Simulation summary

An In atom (bonded to 5 O; 3.92 Å from the defect) at interstitial H (charge -1; as H on metal; nearest metals Zn at 1.6 Å, Zn at 1.7 Å, In at 3.2 Å, In at 3.2 Å and Ga at 3.3 Å) in InGaZnO4 with an amorphous structure was studied in LAK on r2SCAN geometries (remark: such values missed their lab check, which had only other elements; a learned potential made the glass; usually not the lowest form at this charge), where its C_Q(¹¹⁵In) equals -248 MHz.
Within HSE06 on r2SCAN geometries, an In atom (bonded to 5 O; 3.82 Å from the defect) at an O vacancy holding one H (charge +1; as H on metal; the missing O was bonded to 4 In; nearest metals In at 1.8 Å, In at 2.6 Å, In at 2.6 Å, In at 3.6 Å and In at 3.6 Å) in amorphous In2O3 (remark: such values missed their lab check, which had only other elements; a learned potential made the glass; includes a lasting rearrangement of the glass) is found to have a C_Q(¹¹⁵In) of 150 MHz.
Within HSE06 on r2SCAN geometries, an In atom (bonded to 6 O; 2.51 Å from the defect) at interstitial H (charge +1; as a hydroxyl; nearest metals Zn at 2.2 Å, In at 2.5 Å, In at 2.6 Å, In at 2.7 Å and In at 2.9 Å) in non-crystalline In–Ga–Zn oxide with [In]:[Ga]:[Zn] = 10:1:1 (remark: such values missed their lab check, which had only other elements; a learned potential made the glass) is found to have a C_Q(¹¹⁵In) of 73 MHz.
Within DFT (r2SCAN), an In atom (bonded to 6 O; 3.64 Å from the defect) at interstitial H (charge +1; as a hydroxyl; nearest metals Zn at 2.4 Å, Zn at 2.6 Å, In at 2.7 Å, In at 2.9 Å and Zn at 3.0 Å) in non-crystalline In–Ga–Zn oxide with [In]:[Ga]:[Zn] = 5:1:6 (remark: such values missed their lab check, which had only other elements; a learned potential made the glass) is found to have a C_Q(¹¹⁵In) of 132 MHz and a quadrupolar asymmetry parameter ηQ of 0.33.